Relaxed structures from a DFT study of an adlayer of atomic F on Al-terminated Ni2Al3(10-11)

They can include metastable forms and reference structures, such as a clean host or a free molecule. Learned potentials proposed many of the starting structures, and made any amorphous part.

A slab (Al60FNi30), relaxed in rev-vdW-DF2 with the first 50 atoms held:
91
Lattice="11.7163 0 0 -5.5533 10.3166 0 0 0 25" pbc="T T F"
Al 5.361 1.13 6
Al 1.908 3.193 6
Al -1.546 5.256 6
Al 6.716 7.32 6
Al 3.262 9.383 6
Al 2.685 0.572 6.107
Al 8.154 1.882 6.054
Al -0.769 2.635 6.107
Al 4.7 3.946 6.054
Al 7.493 4.698 6.107
Al 1.246 6.009 6.054
Al 4.039 6.762 6.107
Al -2.208 8.072 6.054
Al 0.585 8.825 6.107
Al 6.055 10.136 6.054
Ni 9.837 0.777 7.418
Ni 6.383 2.841 7.418
Ni 2.929 4.904 7.418
Ni -0.524 6.967 7.418
Ni -3.978 9.031 7.418
Ni 7.162 0.221 7.528
Ni 3.708 2.284 7.528
Ni 0.254 4.348 7.528
Ni -3.2 6.411 7.528
Ni 5.063 8.474 7.528
Al 2.598 0.427 8.839
Al -0.856 2.49 8.839
Al 7.407 4.553 8.839
Al 3.953 6.617 8.839
Al 0.499 8.68 8.839
Al 5.391 1.179 8.892
Al 8.184 1.932 8.946
Al 1.937 3.243 8.892
Al 4.73 3.995 8.946
Al -1.517 5.306 8.892
Al 1.276 6.059 8.946
Al 6.746 7.369 8.892
Al -2.178 8.122 8.946
Al 3.292 9.433 8.892
Al 6.085 10.185 8.946
Ni 7.074 0.074 10.257
Ni 3.62 2.138 10.257
Ni 0.166 4.201 10.257
Ni -3.287 6.264 10.257
Ni 4.975 8.328 10.257
Ni 0.945 1.582 10.366
Ni 9.207 3.645 10.366
Ni 5.753 5.708 10.366
Ni 2.299 7.771 10.366
Ni -1.155 9.835 10.366
Al 8.1 1.806 11.637
Al 4.659 3.862 11.637
Al 1.209 5.925 11.637
Al 5.999 10.063 11.637
Al 2.608 0.45 11.708
Al -0.851 2.517 11.721
Al -1.474 5.349 11.743
Al 3.974 6.634 11.721
Al 6.764 7.428 11.743
Al -2.259 7.986 11.652
Al 0.514 8.7 11.708
Al 5.412 1.214 11.759
Al 1.964 3.279 11.771
Al 7.438 4.605 11.763
Al 3.311 9.473 11.771
Ni 0.82 1.396 13.215
Ni 6.421 2.903 13.229
Ni 9.062 3.462 13.245
Ni 5.662 5.494 13.245
Ni -0.474 7.057 13.25
Ni 2.195 7.574 13.215
Ni -3.924 9.117 13.25
Ni -1.267 9.646 13.211
Ni 9.889 0.852 13.271
Ni 2.971 4.984 13.271
Al 7.972 1.573 14.4
Al 4.514 3.639 14.4
Al -1.625 5.277 14.417
Al 1.045 5.71 14.402
Al 6.771 7.26 14.417
Al 5.887 9.816 14.402
Al 2.72 0.645 14.458
Al 5.348 1.107 14.46
Al -0.75 2.725 14.467
Al 1.877 3.174 14.478
Al 4.11 6.821 14.467
Al -2.356 7.824 14.453
Al 0.633 8.89 14.458
Al 3.26 9.347 14.478
Al 7.426 4.586 14.694
F 7.277 4.335 16.37

A slab (Al60FNi30), relaxed in rev-vdW-DF2 with the first 50 atoms held:
91
Lattice="11.7163 0 0 -5.5533 10.3166 0 0 0 25" pbc="T T F"
Al 5.361 1.13 6
Al 1.908 3.193 6
Al -1.546 5.256 6
Al 6.716 7.32 6
Al 3.262 9.383 6
Al 2.685 0.572 6.107
Al 8.154 1.882 6.054
Al -0.769 2.635 6.107
Al 4.7 3.946 6.054
Al 7.493 4.698 6.107
Al 1.246 6.009 6.054
Al 4.039 6.762 6.107
Al -2.208 8.072 6.054
Al 0.585 8.825 6.107
Al 6.055 10.136 6.054
Ni 9.837 0.777 7.418
Ni 6.383 2.841 7.418
Ni 2.929 4.904 7.418
Ni -0.524 6.967 7.418
Ni -3.978 9.031 7.418
Ni 7.162 0.221 7.528
Ni 3.708 2.284 7.528
Ni 0.254 4.348 7.528
Ni -3.2 6.411 7.528
Ni 5.063 8.474 7.528
Al 2.598 0.427 8.839
Al -0.856 2.49 8.839
Al 7.407 4.553 8.839
Al 3.953 6.617 8.839
Al 0.499 8.68 8.839
Al 5.391 1.179 8.892
Al 8.184 1.932 8.946
Al 1.937 3.243 8.892
Al 4.73 3.995 8.946
Al -1.517 5.306 8.892
Al 1.276 6.059 8.946
Al 6.746 7.369 8.892
Al -2.178 8.122 8.946
Al 3.292 9.433 8.892
Al 6.085 10.185 8.946
Ni 7.074 0.074 10.257
Ni 3.62 2.138 10.257
Ni 0.166 4.201 10.257
Ni -3.287 6.264 10.257
Ni 4.975 8.328 10.257
Ni 0.945 1.582 10.366
Ni 9.207 3.645 10.366
Ni 5.753 5.708 10.366
Ni 2.299 7.771 10.366
Ni -1.155 9.835 10.366
Al 8.12 1.802 11.638
Al 1.196 5.935 11.646
Al 6.009 10.062 11.636
Al 2.612 0.479 11.737
Al 5.437 1.224 11.732
Al -0.842 2.493 11.714
Al 4.641 3.857 11.654
Al 7.436 4.59 11.729
Al 3.953 6.63 11.706
Al 6.756 7.422 11.728
Al -2.268 7.969 11.676
Al 0.513 8.685 11.705
Al 1.947 3.285 11.786
Al -1.482 5.345 11.781
Al 3.318 9.471 11.781
Ni -1.257 9.685 13.112
Ni 6.424 2.917 13.239
Ni 9.096 3.466 13.225
Ni 5.658 5.533 13.173
Ni 2.18 7.566 13.243
Ni -3.926 9.09 13.174
Ni 9.899 0.867 13.292
Ni 0.844 1.359 13.294
Ni 2.976 4.981 13.292
Ni -0.504 7.088 13.334
Al 5.264 1.167 14.401
Al 7.951 1.572 14.395
Al -0.666 2.827 14.425
Al 0.993 5.61 14.382
Al 4.142 6.869 14.434
Al 6.842 7.239 14.399
Al 0.63 8.965 14.425
Al 5.88 9.754 14.373
Al 2.022 3.072 14.488
Al 4.602 3.763 14.469
Al 7.464 4.666 14.529
Al -1.71 5.363 14.479
Al 3.25 9.364 14.49
Al 2.689 0.436 14.624
Al -2.3 8.057 14.623
F -2.568 9.397 15.968

A slab (Al60FNi30), relaxed in rev-vdW-DF2 with the first 50 atoms held:
91
Lattice="11.7163 0 0 -5.5533 10.3166 0 0 0 25" pbc="T T F"
Al 5.361 1.13 6
Al 1.908 3.193 6
Al -1.546 5.256 6
Al 6.716 7.32 6
Al 3.262 9.383 6
Al 2.685 0.572 6.107
Al 8.154 1.882 6.054
Al -0.769 2.635 6.107
Al 4.7 3.946 6.054
Al 7.493 4.698 6.107
Al 1.246 6.009 6.054
Al 4.039 6.762 6.107
Al -2.208 8.072 6.054
Al 0.585 8.825 6.107
Al 6.055 10.136 6.054
Ni 9.837 0.777 7.418
Ni 6.383 2.841 7.418
Ni 2.929 4.904 7.418
Ni -0.524 6.967 7.418
Ni -3.978 9.031 7.418
Ni 7.162 0.221 7.528
Ni 3.708 2.284 7.528
Ni 0.254 4.348 7.528
Ni -3.2 6.411 7.528
Ni 5.063 8.474 7.528
Al 2.598 0.427 8.839
Al -0.856 2.49 8.839
Al 7.407 4.553 8.839
Al 3.953 6.617 8.839
Al 0.499 8.68 8.839
Al 5.391 1.179 8.892
Al 8.184 1.932 8.946
Al 1.937 3.243 8.892
Al 4.73 3.995 8.946
Al -1.517 5.306 8.892
Al 1.276 6.059 8.946
Al 6.746 7.369 8.892
Al -2.178 8.122 8.946
Al 3.292 9.433 8.892
Al 6.085 10.185 8.946
Ni 7.074 0.074 10.257
Ni 3.62 2.138 10.257
Ni 0.166 4.201 10.257
Ni -3.287 6.264 10.257
Ni 4.975 8.328 10.257
Ni 0.945 1.582 10.366
Ni 9.207 3.645 10.366
Ni 5.753 5.708 10.366
Ni 2.299 7.771 10.366
Ni -1.155 9.835 10.366
Al 8.103 1.8 11.642
Al 4.648 3.867 11.625
Al 1.192 5.917 11.632
Al 2.615 0.439 11.722
Al -0.842 2.507 11.723
Al 7.423 4.583 11.698
Al 3.97 6.635 11.7
Al -2.253 7.991 11.65
Al 0.51 8.713 11.725
Al 5.995 10.05 11.655
Al 5.409 1.231 11.755
Al 1.959 3.273 11.765
Al -1.496 5.344 11.77
Al 6.773 7.413 11.768
Al 3.305 9.472 11.79
Ni 2.191 7.592 13.144
Ni 0.839 1.387 13.211
Ni 6.429 2.959 13.213
Ni 9.096 3.456 13.202
Ni 2.979 4.965 13.241
Ni 5.636 5.527 13.195
Ni 9.868 0.844 13.301
Ni -0.475 7.038 13.281
Ni -3.935 9.112 13.284
Ni -1.254 9.63 13.27
Al 5.394 1.113 14.446
Al 7.963 1.629 14.406
Al 4.527 3.639 14.39
Al 7.539 4.781 14.444
Al 1.114 5.748 14.406
Al -2.397 7.755 14.421
Al 5.884 9.868 14.443
Al 2.743 0.653 14.48
Al -0.744 2.673 14.482
Al 1.877 3.179 14.469
Al -1.533 5.211 14.469
Al 4.045 6.798 14.451
Al 6.673 7.303 14.473
Al 0.614 8.802 14.515
Al 3.242 9.32 14.545
F 1.79 9.024 15.914

A slab (Al60F5Ni30), relaxed in rev-vdW-DF2 with the first 50 atoms held:
95
Lattice="11.7163 0 0 -5.5533 10.3166 0 0 0 25" pbc="T T F"
Al 5.361 1.13 6
Al 1.908 3.193 6
Al -1.546 5.256 6
Al 6.716 7.32 6
Al 3.262 9.383 6
Al 2.685 0.572 6.107
Al 8.154 1.882 6.054
Al -0.769 2.635 6.107
Al 4.7 3.946 6.054
Al 7.493 4.698 6.107
Al 1.246 6.009 6.054
Al 4.039 6.762 6.107
Al -2.208 8.072 6.054
Al 0.585 8.825 6.107
Al 6.055 10.136 6.054
Ni 9.837 0.777 7.418
Ni 6.383 2.841 7.418
Ni 2.929 4.904 7.418
Ni -0.524 6.967 7.418
Ni -3.978 9.031 7.418
Ni 7.162 0.221 7.528
Ni 3.708 2.284 7.528
Ni 0.254 4.348 7.528
Ni -3.2 6.411 7.528
Ni 5.063 8.474 7.528
Al 2.598 0.427 8.839
Al -0.856 2.49 8.839
Al 7.407 4.553 8.839
Al 3.953 6.617 8.839
Al 0.499 8.68 8.839
Al 5.391 1.179 8.892
Al 8.184 1.932 8.946
Al 1.937 3.243 8.892
Al 4.73 3.995 8.946
Al -1.517 5.306 8.892
Al 1.276 6.059 8.946
Al 6.746 7.369 8.892
Al -2.178 8.122 8.946
Al 3.292 9.433 8.892
Al 6.085 10.185 8.946
Ni 7.074 0.074 10.257
Ni 3.62 2.138 10.257
Ni 0.166 4.201 10.257
Ni -3.287 6.264 10.257
Ni 4.975 8.328 10.257
Ni 0.945 1.582 10.366
Ni 9.207 3.645 10.366
Ni 5.753 5.708 10.366
Ni 2.299 7.771 10.366
Ni -1.155 9.835 10.366
Al 4.66 3.887 11.627
Al 1.201 5.942 11.629
Al 5.412 1.258 11.686
Al 8.11 1.78 11.677
Al 1.978 3.306 11.724
Al 7.449 4.624 11.736
Al -1.469 5.36 11.695
Al 3.969 6.634 11.698
Al -2.267 7.988 11.682
Al 6.001 10.065 11.66
Al 2.615 0.475 11.766
Al -0.813 2.522 11.768
Al 6.756 7.422 11.783
Al 0.542 8.763 11.774
Al 3.317 9.46 11.805
Ni 6.434 2.949 13.115
Ni 9.127 3.471 13.136
Ni 3 5.011 13.223
Ni -0.478 7.054 13.17
Ni 2.165 7.597 13.209
Ni -1.256 9.674 13.178
Ni 9.831 0.866 13.316
Ni 0.828 1.371 13.272
Ni 5.663 5.504 13.283
Ni -3.905 9.092 13.295
Al 5.483 1.082 14.306
Al -1.608 5.288 14.319
Al 1.891 3.196 14.379
Al 4.515 3.584 14.364
Al 1.053 5.705 14.377
Al 4.119 6.931 14.407
Al 5.821 9.764 14.403
Al 6.873 7.211 14.472
Al 3.07 9.448 14.532
Al 2.689 0.557 14.645
Al 8.008 1.871 14.625
Al 7.513 4.564 14.614
Al -2.225 7.922 14.627
Al -0.793 2.595 14.652
Al 0.398 8.674 14.742
F 7.719 3.266 15.942
F 1.746 9.094 15.919
F -0.956 8.296 15.989
F 2.645 0.323 16.321
F -1.008 2.472 16.328

A slab (Al60F5Ni30), relaxed in rev-vdW-DF2 with the first 50 atoms held:
95
Lattice="11.7163 0 0 -5.5533 10.3166 0 0 0 25" pbc="T T F"
Al 5.361 1.13 6
Al 1.908 3.193 6
Al -1.546 5.256 6
Al 6.716 7.32 6
Al 3.262 9.383 6
Al 2.685 0.572 6.107
Al 8.154 1.882 6.054
Al -0.769 2.635 6.107
Al 4.7 3.946 6.054
Al 7.493 4.698 6.107
Al 1.246 6.009 6.054
Al 4.039 6.762 6.107
Al -2.208 8.072 6.054
Al 0.585 8.825 6.107
Al 6.055 10.136 6.054
Ni 9.837 0.777 7.418
Ni 6.383 2.841 7.418
Ni 2.929 4.904 7.418
Ni -0.524 6.967 7.418
Ni -3.978 9.031 7.418
Ni 7.162 0.221 7.528
Ni 3.708 2.284 7.528
Ni 0.254 4.348 7.528
Ni -3.2 6.411 7.528
Ni 5.063 8.474 7.528
Al 2.598 0.427 8.839
Al -0.856 2.49 8.839
Al 7.407 4.553 8.839
Al 3.953 6.617 8.839
Al 0.499 8.68 8.839
Al 5.391 1.179 8.892
Al 8.184 1.932 8.946
Al 1.937 3.243 8.892
Al 4.73 3.995 8.946
Al -1.517 5.306 8.892
Al 1.276 6.059 8.946
Al 6.746 7.369 8.892
Al -2.178 8.122 8.946
Al 3.292 9.433 8.892
Al 6.085 10.185 8.946
Ni 7.074 0.074 10.257
Ni 3.62 2.138 10.257
Ni 0.166 4.201 10.257
Ni -3.287 6.264 10.257
Ni 4.975 8.328 10.257
Ni 0.945 1.582 10.366
Ni 9.207 3.645 10.366
Ni 5.753 5.708 10.366
Ni 2.299 7.771 10.366
Ni -1.155 9.835 10.366
Al 4.66 3.891 11.635
Al 1.218 5.947 11.635
Al 5.412 1.252 11.692
Al 8.103 1.787 11.675
Al 1.975 3.306 11.726
Al -1.463 5.359 11.692
Al -2.268 7.982 11.675
Al 6.012 10.063 11.656
Al 2.611 0.482 11.756
Al -0.813 2.527 11.756
Al 7.439 4.622 11.753
Al 3.991 6.681 11.782
Al 6.77 7.419 11.77
Al 0.544 8.742 11.753
Al 3.324 9.477 11.77
Ni 6.438 2.916 13.146
Ni 9.124 3.48 13.135
Ni -0.484 7.051 13.146
Ni -1.26 9.684 13.135
Ni 2.99 5.006 13.212
Ni 9.853 0.886 13.27
Ni 0.817 1.368 13.271
Ni 5.65 5.504 13.306
Ni 2.169 7.584 13.305
Ni -3.89 9.096 13.27
Al 5.479 1.061 14.32
Al -1.662 5.327 14.319
Al 1.903 3.186 14.379
Al 4.517 3.584 14.377
Al 1.015 5.677 14.378
Al 6.891 7.215 14.444
Al 3.087 9.487 14.443
Al 5.819 9.74 14.396
Al 2.684 0.558 14.63
Al 8.049 1.855 14.633
Al -0.782 2.628 14.63
Al 7.483 4.541 14.64
Al -2.182 7.966 14.633
Al 0.452 8.741 14.64
Al 4.036 6.758 14.665
F 7.743 3.204 15.951
F -0.849 8.337 15.95
F 2.668 0.249 16.296
F -1.047 2.467 16.296
F 3.901 6.531 16.336

A slab (Al60F5Ni30), relaxed in rev-vdW-DF2 with the first 50 atoms held:
95
Lattice="11.7163 0 0 -5.5533 10.3166 0 0 0 25" pbc="T T F"
Al 5.361 1.13 6
Al 1.908 3.193 6
Al -1.546 5.256 6
Al 6.716 7.32 6
Al 3.262 9.383 6
Al 2.685 0.572 6.107
Al 8.154 1.882 6.054
Al -0.769 2.635 6.107
Al 4.7 3.946 6.054
Al 7.493 4.698 6.107
Al 1.246 6.009 6.054
Al 4.039 6.762 6.107
Al -2.208 8.072 6.054
Al 0.585 8.825 6.107
Al 6.055 10.136 6.054
Ni 9.837 0.777 7.418
Ni 6.383 2.841 7.418
Ni 2.929 4.904 7.418
Ni -0.524 6.967 7.418
Ni -3.978 9.031 7.418
Ni 7.162 0.221 7.528
Ni 3.708 2.284 7.528
Ni 0.254 4.348 7.528
Ni -3.2 6.411 7.528
Ni 5.063 8.474 7.528
Al 2.598 0.427 8.839
Al -0.856 2.49 8.839
Al 7.407 4.553 8.839
Al 3.953 6.617 8.839
Al 0.499 8.68 8.839
Al 5.391 1.179 8.892
Al 8.184 1.932 8.946
Al 1.937 3.243 8.892
Al 4.73 3.995 8.946
Al -1.517 5.306 8.892
Al 1.276 6.059 8.946
Al 6.746 7.369 8.892
Al -2.178 8.122 8.946
Al 3.292 9.433 8.892
Al 6.085 10.185 8.946
Ni 7.074 0.074 10.257
Ni 3.62 2.138 10.257
Ni 0.166 4.201 10.257
Ni -3.287 6.264 10.257
Ni 4.975 8.328 10.257
Ni 0.945 1.582 10.366
Ni 9.207 3.645 10.366
Ni 5.753 5.708 10.366
Ni 2.299 7.771 10.366
Ni -1.155 9.835 10.366
Al 4.642 3.892 11.627
Al 1.211 5.941 11.616
Al 5.409 1.261 11.685
Al 8.1 1.785 11.677
Al -0.838 2.491 11.714
Al 1.951 3.293 11.742
Al 7.432 4.63 11.729
Al -1.461 5.347 11.712
Al -2.254 7.982 11.682
Al 6.012 10.054 11.672
Al 2.622 0.47 11.757
Al 3.992 6.669 11.763
Al 6.778 7.421 11.766
Al 0.551 8.755 11.78
Al 3.315 9.479 11.797
Ni 6.436 2.95 13.117
Ni 9.104 3.498 13.107
Ni 2.981 4.985 13.203
Ni -0.481 7.044 13.18
Ni 2.189 7.583 13.21
Ni -1.24 9.671 13.179
Ni 0.841 1.364 13.258
Ni 5.639 5.513 13.29
Ni -3.893 9.101 13.283
Ni 9.839 0.891 13.361
Al 5.488 1.085 14.305
Al 1.044 5.691 14.348
Al -0.721 2.764 14.429
Al 1.93 3.169 14.412
Al 4.527 3.596 14.371
Al -1.658 5.317 14.354
Al 6.84 7.237 14.44
Al 5.831 9.764 14.43
Al 3.113 9.414 14.512
Al 2.709 0.549 14.637
Al 8.02 1.881 14.616
Al 7.478 4.58 14.614
Al 4.007 6.74 14.64
Al -2.224 7.941 14.635
Al 0.424 8.658 14.741
F 7.758 3.272 15.943
F 1.773 9.138 15.892
F -0.936 8.309 15.99
F 2.617 0.32 16.315
F 3.863 6.504 16.312

A slab (Al60F5Ni30), relaxed in rev-vdW-DF2 with the first 50 atoms held:
95
Lattice="11.7163 0 0 -5.5533 10.3166 0 0 0 25" pbc="T T F"
Al 5.361 1.13 6
Al 1.908 3.193 6
Al -1.546 5.256 6
Al 6.716 7.32 6
Al 3.262 9.383 6
Al 2.685 0.572 6.107
Al 8.154 1.882 6.054
Al -0.769 2.635 6.107
Al 4.7 3.946 6.054
Al 7.493 4.698 6.107
Al 1.246 6.009 6.054
Al 4.039 6.762 6.107
Al -2.208 8.072 6.054
Al 0.585 8.825 6.107
Al 6.055 10.136 6.054
Ni 9.837 0.777 7.418
Ni 6.383 2.841 7.418
Ni 2.929 4.904 7.418
Ni -0.524 6.967 7.418
Ni -3.978 9.031 7.418
Ni 7.162 0.221 7.528
Ni 3.708 2.284 7.528
Ni 0.254 4.348 7.528
Ni -3.2 6.411 7.528
Ni 5.063 8.474 7.528
Al 2.598 0.427 8.839
Al -0.856 2.49 8.839
Al 7.407 4.553 8.839
Al 3.953 6.617 8.839
Al 0.499 8.68 8.839
Al 5.391 1.179 8.892
Al 8.184 1.932 8.946
Al 1.937 3.243 8.892
Al 4.73 3.995 8.946
Al -1.517 5.306 8.892
Al 1.276 6.059 8.946
Al 6.746 7.369 8.892
Al -2.178 8.122 8.946
Al 3.292 9.433 8.892
Al 6.085 10.185 8.946
Ni 7.074 0.074 10.257
Ni 3.62 2.138 10.257
Ni 0.166 4.201 10.257
Ni -3.287 6.264 10.257
Ni 4.975 8.328 10.257
Ni 0.945 1.582 10.366
Ni 9.207 3.645 10.366
Ni 5.753 5.708 10.366
Ni 2.299 7.771 10.366
Ni -1.155 9.835 10.366
Al 8.116 1.819 11.64
Al 4.654 3.876 11.636
Al 1.204 5.939 11.646
Al 6.009 10.077 11.634
Al 2.627 0.49 11.747
Al 5.429 1.238 11.711
Al -1.473 5.36 11.739
Al 6.766 7.438 11.701
Al -2.262 7.979 11.679
Al 3.326 9.493 11.726
Al -0.815 2.554 11.779
Al 1.966 3.285 11.757
Al 7.45 4.626 11.776
Al 3.986 6.675 11.773
Al 0.547 8.725 11.754
Ni -3.927 9.111 13.145
Ni -1.234 9.665 13.141
Ni 9.896 0.867 13.205
Ni 6.427 2.92 13.19
Ni 2.968 4.978 13.221
Ni 5.645 5.512 13.237
Ni -0.506 7.089 13.243
Ni 0.822 1.368 13.298
Ni 9.08 3.468 13.268
Ni 2.185 7.554 13.265
Al 6.844 7.239 14.334
Al 5.341 1.126 14.358
Al 7.971 1.566 14.403
Al 1.921 3.139 14.435
Al 4.537 3.674 14.412
Al -1.717 5.387 14.391
Al 1 5.663 14.4
Al 3.266 9.361 14.381
Al 5.876 9.771 14.384
Al 2.697 0.464 14.611
Al 0.58 8.774 14.64
Al -0.827 2.614 14.668
Al 7.392 4.548 14.715
Al 4.027 6.689 14.661
Al -2.322 8.055 14.65
F -2.628 9.446 15.93
F -0.96 2.371 16.333
F 3.932 6.449 16.328
F 0.27 8.565 16.293
F 7.173 4.257 16.364

A slab (Al60F8Ni30), relaxed in rev-vdW-DF2 with the first 50 atoms held:
98
Lattice="11.7163 0 0 -5.5533 10.3166 0 0 0 25" pbc="T T F"
Al 5.361 1.13 6
Al 1.908 3.193 6
Al -1.546 5.256 6
Al 6.716 7.32 6
Al 3.262 9.383 6
Al 2.685 0.572 6.107
Al 8.154 1.882 6.054
Al -0.769 2.635 6.107
Al 4.7 3.946 6.054
Al 7.493 4.698 6.107
Al 1.246 6.009 6.054
Al 4.039 6.762 6.107
Al -2.208 8.072 6.054
Al 0.585 8.825 6.107
Al 6.055 10.136 6.054
Ni 9.837 0.777 7.418
Ni 6.383 2.841 7.418
Ni 2.929 4.904 7.418
Ni -0.524 6.967 7.418
Ni -3.978 9.031 7.418
Ni 7.162 0.221 7.528
Ni 3.708 2.284 7.528
Ni 0.254 4.348 7.528
Ni -3.2 6.411 7.528
Ni 5.063 8.474 7.528
Al 2.598 0.427 8.839
Al -0.856 2.49 8.839
Al 7.407 4.553 8.839
Al 3.953 6.617 8.839
Al 0.499 8.68 8.839
Al 5.391 1.179 8.892
Al 8.184 1.932 8.946
Al 1.937 3.243 8.892
Al 4.73 3.995 8.946
Al -1.517 5.306 8.892
Al 1.276 6.059 8.946
Al 6.746 7.369 8.892
Al -2.178 8.122 8.946
Al 3.292 9.433 8.892
Al 6.085 10.185 8.946
Ni 7.074 0.074 10.257
Ni 3.62 2.138 10.257
Ni 0.166 4.201 10.257
Ni -3.287 6.264 10.257
Ni 4.975 8.328 10.257
Ni 0.945 1.582 10.366
Ni 9.207 3.645 10.366
Ni 5.753 5.708 10.366
Ni 2.299 7.771 10.366
Ni -1.155 9.835 10.366
Al 4.649 3.878 11.606
Al 1.22 5.925 11.591
Al 5.436 1.255 11.709
Al 8.091 1.803 11.699
Al 1.96 3.286 11.711
Al 7.454 4.641 11.748
Al -1.459 5.364 11.677
Al 3.986 6.671 11.723
Al -2.255 8.001 11.684
Al 6.004 10.052 11.684
Al 2.62 0.477 11.779
Al -0.841 2.505 11.774
Al 6.787 7.415 11.78
Al 0.559 8.768 11.762
Al 3.31 9.489 11.78
Ni 6.43 2.979 13.129
Ni 2.98 4.966 13.133
Ni -0.446 7.049 13.111
Ni 9.112 3.513 13.157
Ni 5.641 5.557 13.16
Ni 2.194 7.54 13.158
Ni -1.205 9.702 13.198
Ni 0.82 1.375 13.269
Ni -3.896 9.081 13.313
Ni 9.764 0.881 13.386
Al -1.62 5.336 14.309
Al 1.041 5.633 14.313
Al 5.29 1.223 14.358
Al 1.974 3.151 14.356
Al 4.565 3.737 14.372
Al 6.688 7.301 14.487
Al 3.247 9.287 14.459
Al 5.868 9.864 14.471
Al -0.761 2.653 14.638
Al 3.976 6.653 14.593
Al -2.186 7.921 14.601
Al 2.629 0.487 14.693
Al 8.028 1.971 14.72
Al 7.423 4.629 14.669
Al 0.461 8.596 14.678
F 6.637 1.114 15.623
F 1.852 9.115 15.743
F 7.163 6.052 15.836
F 7.794 3.363 15.972
F -0.832 8.298 15.954
F -0.966 2.554 16.317
F 3.83 6.363 16.26
F 2.583 0.272 16.37

A slab (Al60F8Ni30), relaxed in rev-vdW-DF2 with the first 50 atoms held:
98
Lattice="11.7163 0 0 -5.5533 10.3166 0 0 0 25" pbc="T T F"
Al 5.361 1.13 6
Al 1.908 3.193 6
Al -1.546 5.256 6
Al 6.716 7.32 6
Al 3.262 9.383 6
Al 2.685 0.572 6.107
Al 8.154 1.882 6.054
Al -0.769 2.635 6.107
Al 4.7 3.946 6.054
Al 7.493 4.698 6.107
Al 1.246 6.009 6.054
Al 4.039 6.762 6.107
Al -2.208 8.072 6.054
Al 0.585 8.825 6.107
Al 6.055 10.136 6.054
Ni 9.837 0.777 7.418
Ni 6.383 2.841 7.418
Ni 2.929 4.904 7.418
Ni -0.524 6.967 7.418
Ni -3.978 9.031 7.418
Ni 7.162 0.221 7.528
Ni 3.708 2.284 7.528
Ni 0.254 4.348 7.528
Ni -3.2 6.411 7.528
Ni 5.063 8.474 7.528
Al 2.598 0.427 8.839
Al -0.856 2.49 8.839
Al 7.407 4.553 8.839
Al 3.953 6.617 8.839
Al 0.499 8.68 8.839
Al 5.391 1.179 8.892
Al 8.184 1.932 8.946
Al 1.937 3.243 8.892
Al 4.73 3.995 8.946
Al -1.517 5.306 8.892
Al 1.276 6.059 8.946
Al 6.746 7.369 8.892
Al -2.178 8.122 8.946
Al 3.292 9.433 8.892
Al 6.085 10.185 8.946
Ni 7.074 0.074 10.257
Ni 3.62 2.138 10.257
Ni 0.166 4.201 10.257
Ni -3.287 6.264 10.257
Ni 4.975 8.328 10.257
Ni 0.945 1.582 10.366
Ni 9.207 3.645 10.366
Ni 5.753 5.708 10.366
Ni 2.299 7.771 10.366
Ni -1.155 9.835 10.366
Al 4.644 3.863 11.625
Al 1.202 5.919 11.599
Al 5.445 1.265 11.686
Al 8.078 1.816 11.715
Al -0.848 2.485 11.736
Al 1.949 3.285 11.725
Al -1.477 5.366 11.713
Al 3.958 6.628 11.66
Al -2.248 7.984 11.703
Al 0.537 8.751 11.731
Al 6.014 10.039 11.678
Al 2.619 0.449 11.772
Al 7.462 4.654 11.785
Al 6.779 7.416 11.773
Al 3.314 9.491 11.79
Ni 9.141 3.531 13.131
Ni 5.619 5.537 13.111
Ni -0.439 7.043 13.134
Ni 2.196 7.596 13.1
Ni 0.842 1.364 13.227
Ni 6.408 3.005 13.158
Ni 2.967 4.957 13.185
Ni -1.192 9.706 13.195
Ni 9.773 0.868 13.441
Ni -3.863 9.032 13.397
Al 5.36 1.206 14.328
Al 1.869 3.181 14.385
Al -1.468 5.232 14.37
Al 1.131 5.773 14.353
Al 4.023 6.754 14.374
Al -0.748 2.672 14.493
Al 4.451 3.667 14.484
Al 6.629 7.295 14.456
Al 3.286 9.273 14.493
Al 5.92 9.909 14.477
Al 0.517 8.636 14.637
Al 2.683 0.563 14.681
Al 8.049 2.024 14.684
Al -2.093 7.988 14.696
Al 6.895 4.506 15.007
F 6.695 1.135 15.631
F -2.221 6.353 15.613
F 7.089 6.115 15.844
F 1.895 9.12 15.761
F 7.906 3.389 16.038
F 5.35 4.172 16.027
F -0.75 8.43 15.977
F 2.585 0.328 16.363
